DFT results

## Sc5NbRu6 [Immm]
r²SCAN with the coupling to phonons results
Sommerfeld coefficient γ in r2SCAN, with any correction for spin-orbit coupling: 20.21 mJ/(mol K²)

## intermetallic Ti2Ga3Al [No. 65]
r²SCAN with the coupling to phonons results
Sommerfeld coefficient γ in r2SCAN, with any correction for spin-orbit coupling: 6.05 mJ/(mol K²)

## intermetallic Th2Rh6Be [No. 225]
Eliashberg theory (on r²SCAN's linear response, with PBEsol's spin-orbit correction) results
Sommerfeld coefficient γ in r2SCAN, with any correction for spin-orbit coupling: 25.45 mJ/(mol K²)
superconducting temperature by anisotropic Eliashberg theory in r2SCAN, with any correction for spin-orbit coupling: 0.3 K
electron-phonon coupling λ in r2SCAN, with any correction for spin-orbit coupling: 0.38
superconducting temperature by isotropic Eliashberg theory in r2SCAN, with any correction for spin-orbit coupling: 0.2 K
London penetration depth without defects in r2SCAN, with any correction for spin-orbit coupling: 47 nm
coherence length without defects in r2SCAN, with any correction for spin-orbit coupling: 2224 nm

## nickel aluminum germanide (Ni5Al2Ge) [No. 65], spin-orbit: if heavy
r²SCAN with the coupling to phonons results
Sommerfeld coefficient γ in r2SCAN, with any correction for spin-orbit coupling: 15.07 mJ/(mol K²)

## intermetallic LaMg6Sn2 [No. 123]
Eliashberg theory (on r²SCAN's linear response, with PBEsol's spin-orbit correction) results
Sommerfeld coefficient γ in r2SCAN, with any correction for spin-orbit coupling: 10.09 mJ/(mol K²)
superconducting temperature by anisotropic Eliashberg theory in r2SCAN, with any correction for spin-orbit coupling: 0.0 K
electron-phonon coupling λ in r2SCAN, with any correction for spin-orbit coupling: 0.31
superconducting temperature by isotropic Eliashberg theory in r2SCAN, with any correction for spin-orbit coupling: 0.0 K
product of λ and the phonons' mean square energy: 90.7 meV²
logarithmic mean energy of the phonons that couple in r2SCAN, with any correction for spin-orbit coupling: 12.9 meV

## copper aluminum selenide (CuAl2Se4) [No. 121]
r²SCAN with the coupling to phonons results
Sommerfeld coefficient γ in r2SCAN, with any correction for spin-orbit coupling: 12.00 mJ/(mol K²)

## intermetallic Y2MgNi2 [No. 127], spin-orbit: if heavy
r²SCAN with the coupling to phonons results
Sommerfeld coefficient γ in r2SCAN, with any correction for spin-orbit coupling: 11.22 mJ/(mol K²)

## La3SnN [Pm-3m]
Eliashberg theory (on r²SCAN's linear response, with PBEsol's spin-orbit correction) results
Sommerfeld coefficient γ in r2SCAN, with any correction for spin-orbit coupling: 11.89 mJ/(mol K²)
superconducting temperature by anisotropic Eliashberg theory in r2SCAN, with any correction for spin-orbit coupling: 1.9 K
electron-phonon coupling λ: 0.60
superconducting temperature by isotropic Eliashberg theory: 1.9 K
spread of the superconducting gap over the Fermi surface in r2SCAN, with any correction for spin-orbit coupling: 37 %
London penetration depth without defects in r2SCAN, with any correction for spin-orbit coupling: 61 nm